CuAlSiSe$_{4}$ (I$\bar{4}$) | HSE06 | calculated lowest direct bandgap 2.23 eV
Ba$_{2}$Cu$_{2}$O$_{3}$ (C2/m) | HSE06 | calculated lowest direct bandgap 3.63 eV